Compound	Symmetry	Case	Theory	Remark	Result
Hg2Zn3CdSe6	P1	-	LDA	doubtful: it includes the strain energy of another functional's geometry	HgZn2Se3–HgCd2Se3 mixing energy (Cc endmembers as reference) 4.946 meV/atom
Rb2AuAgTe2	C2/m	-	optB88-vdW	-	V/N 40.4 Å³/atom
Cd3ZnSe4	P-43m	10 GPa	HSE06	-	theoretical electronic band gap 2.07 eV
hcp Al	-	-	r2SCAN	-	c-axis resistivity–mean free path product 4.513 10⁻¹⁶ Ω m²